Computed values

With PBEsol, we obtain for the (10-11) C40 TiSi2 surface a surface energy of 1.9 J m⁻². With r2SCAN, we obtain for TiNbBe4 [F-43m, cubic] a bulk modulus of 140 GPa. Calculations on Rb3Nb(O2)4 [I-42m, tetragonal] with r2SCAN+rVV10 yield a modulus of rigidity (G) of 17 GPa and a Young's modulus of 46 GPa. Calculations on PbZrO4 [Pnc2] with HSE06 yield a theoretical smallest direct gap of 3.01 eV. With PBEsol, we obtain for Ca16Zr15WO48 [P-1, triclinic] a formation enthalpy of -3.3 eV/atom. Calculations on the (211) surface of B2 HfRu [Pm-3m] with r2SCAN+rVV10 yield a work function Φ of 3.6 eV. With r2SCAN+rVV10, we obtain for K2AuZn [R3m, rhombohedral] a net magnetization of 0.0 μ_B/atom. With r2SCAN+rVV10, we obtain for the (100) PdHfTe2 surface [P21/c, monoclinic] a surface energy of 0.2 J m⁻².